Simulation summary

A surface Zr atom (bonded to 7 O, and to F of the adsorbate; 1.6 Å below the adsorbate-free surface's top heavy atom) beside reacted SiF4 (split into F3Si (on O and Zr) and F (on Zr)) on bare monoclinic ZrO2(-111) (coverage 0.75 per nm²) was studied in HSE06 ΔSCF on r²SCAN+rVV10 geometries (remark: its lab check passed, but had no case like this; other products may be lower; less sure for a transition metal in a compound), where its E<sub>B</sub>(Zr 3d5/2) − E<sub>B</sub>(substrate Zr 3d5/2) equals 0.27 eV. A Zr atom (in C4H14N3Zr; bonded to 3 N, and to 2 O of the surface) of the adsorbed product of the step O-Zr(NMe2)3* + NH3 → O-Zr(NH2)(NMe2)2* + HNMe2 (earlier: Zr(NMe2)4 binds at O-H and loses NMe2 as HNMe2) on (101)-oriented α-cristobalite SiO<sub>2</sub> with a single-silanol surface concentration of 4.9 × 10¹⁴ cm⁻² (coverage 0.61 per nm²) was studied in PBEsol ΔSCF on r²SCAN+rVV10 geometries (remark: not checked against measurements; the product may have lower forms; less sure for a transition metal in a compound), where its core-level Zr 3d5/2 binding-energy shift (relative to Zr bonded to 4 N in gaseous Zr(NMe2)4) equals 1.00 eV. A Zr atom (bonded to 3 N and 5 C, and to O of the surface) of intact adsorbed ZrCp(NMe2)3 on clean (100)-oriented MgO surface (coverage 0.71 per nm²) was studied in HSE06 ΔSCF on r²SCAN+rVV10 geometries (remark: not checked against measurements; a bond of the surface opens; less sure for a transition metal in a compound), where its core-level Zr 3d5/2 binding-energy shift (relative to Zr bonded to 3 N and 5 C in gaseous ZrCp(NMe2)3) equals 0.18 eV. A Zr atom (bonded to 4 N, and to 2 Ir of the surface) of intact adsorbed Zr(NMe2)4 on pristine Ir(111) (coverage 0.98 per nm²) was studied in r²SCAN ΔSCF on r²SCAN+rVV10 geometries (remark: not checked against measurements; less sure for a transition metal in a compound), where its core-level Zr 3d5/2 binding-energy shift (relative to Zr bonded to 4 N in gaseous Zr(NMe2)4, after adding the adsorbate-free surface's work function) equals 0.40 eV, its initial-state part of the Zr 3d5/2 shift (relative to Zr bonded to 4 N in gaseous Zr(NMe2)4, after adding the adsorbate-free surface's work function) equals 2.50 eV and its final-state (screening) part of the Zr 3d5/2 shift (relative to Zr bonded to 4 N in gaseous Zr(NMe2)4, after adding the adsorbate-free surface's work function) equals -2.10 eV. A Zr atom (bonded to 4 Cl, and to F and O of the surface) of intact adsorbed ZrCl4 on amorphous Al2O3 with 7.2 F per nm² (coverage 0.90 per nm²) was studied in r²SCAN ΔSCF on r²SCAN+rVV10 geometries (remark: not checked against measurements; one small patch, and a learned potential made the glass; the surface is metastable, as it has a lower form; a bond of the surface opens; less sure for a transition metal in a compound), where its Zr 3d5/2 core-level shift with respect to Zr bound to 4 Cl atoms in gaseous ZrCl<sub>4</sub> equals -0.52 eV, its Zr 3d5/2 initial-state shift vs. Zr bound to 4 Cl in ZrCl<sub>4</sub>(g) equals 0.32 eV and its screening contribution to the Zr 3d5/2 binding energy shift with respect to Zr bound to 4 Cl atoms in gaseous ZrCl<sub>4</sub> equals -0.84 eV.